Simulation summary

Ba₅F₂N₄Pu (Amm2) was studied in r2SCAN meta-GGA, where its hole effective mass along [010] equals 2.2 mₑ and its hole effective mass along c equals 3.8 mₑ.

CoGeO₆Te (P3̄1c) was studied in r2SCAN+U, where its mean Bader atomic volume of cobalt equals 9.7 Å³, its mean Bader atomic volume of germanium equals 6.0 Å³, its mean Bader atomic volume of tellurium equals 8.4 Å³ and its mean Bader atomic volume of oxygen equals 12.1 Å³.

N₆Np₃P (Cmc2₁) was studied in r2SCAN meta-GGA, where its conduction-band effective mass equals 2.30 mₑ.

Within r2SCAN meta-GGA, FeSb₂Zr₆ (P6̄2m) is found to have a mean Bader atomic volume of zirconium of 18.1 Å³, a mean Bader atomic volume of iron of 23.0 Å³ and a mean Bader atomic volume of antimony of 30.9 Å³.

Within HSE06 hybrid DFT, Bi₂Cs₃PmTe₆ (C2/m) (remark: 4f levels left out) is found to have a calculated E_g of 2.29 eV.

Within r2SCAN meta-GGA, AgP₂Y (P4/nmm) is found to have a R(450 nm) of 38 %, a R(550 nm) of 43 %, a R(633 nm) of 40 % and a R(650 nm) of 40 %.

GaPRu₂ (P4/mmm) was studied in r2SCAN meta-GGA, where its Ru 4d partial density of states at the Fermi level per eV per Ru atom equals 0.23, its Ga 4s partial density of states at the Fermi level per eV per Ga atom equals 0.024, its Ga 4p partial density of states at the Fermi level per eV per Ga atom equals 0.081 and its P 3p partial density of states at the Fermi level per eV per P atom equals 0.071.

Within r2SCAN meta-GGA, BaO₆Ta₂ (Pmma) is found to have a conduction-band effective mass of 0.67 mₑ.

Within r2SCAN+U, Ca2NiNb2O8 (C2/c) is found to have a density of states effective mass for electrons of 5.0 mₑ, a 300 K effective density of conduction-band states N_C of 2.8e+20 cm⁻³, an E(next same-spin CB) − E(lowest CB) of 0.00 eV, an energy separation to the opposite-spin conduction band minimum of 0.28 eV, a valence-band hole effective mass of 4.5 mₑ and a hole density-of-states effective mass of 4.0 mₑ.

Within r2SCAN meta-GGA, Cs₄O₅Te (I4) is found to have a conduction-band effective mass of 0.56 mₑ.

Ba₉O₂₄Si₆Y₂ (R3̄) was studied in r2SCAN shifted to the HSE06 gap, where its long-wavelength refractive index equals 1.77, its ε_inf equals 3.14, its RI at 589 nm equals 1.79, its birefringence Δn at long wavelengths equals 0.020, its Δn(589 nm) equals 0.021 and its Abbe number equals 53.

Cs₂MnRhS₄ (C2/c) was studied in r2SCAN+rVV10 shifted to the HSE06 gap, where its long-wavelength refractive index equals 2.86, its ε_inf equals 8.17, its RI at 589 nm equals 2.17, its birefringence Δn at long wavelengths equals 0.704, its Δn(589 nm) equals 1.116 and its direct absorption onset at α = 1 μm⁻¹ equals 0.91 eV.

Within r2SCAN meta-GGA, Cu3ZnGe (P-1) is found to have a resistivity × MFP, worst axis of 17.8 ×10⁻¹⁶ Ω m².

Within r2SCAN shifted to the HSE06 gap, F₅LiRbTl (C2/c) is found to have a direct absorption onset at α = 1 μm⁻¹ of 5.71 eV, a calculated absorption onset relative to the band gap of 0.50 eV, a direct absorption onset at α = 10 μm⁻¹ of 6.10 eV, a direct optical absorption coefficient α at λ = 589 nm of 0.00 per μm and a theoretical maximum power conversion efficiency of a 0.5 μm thick solar cell from direct absorption of 0.0 %.

Within r2SCAN meta-GGA, ZrNiAs (P63/mmc) is found to have a DOS at the Fermi level of 0.68 per eV per atom.

NbPtSe₄ (Cm) was studied in r2SCAN+rVV10, where its platinum 5d occupation number per atom equals 8.5, its centre of gravity of the occupied Pt 5d states with respect to the Fermi energy equals -4.83 eV, its niobium 4d occupation number per atom equals 4.0, its selenium 4p occupation number per atom equals 4.3 and its centre of gravity of the occupied Se 4p states with respect to the Fermi energy equals -3.83 eV.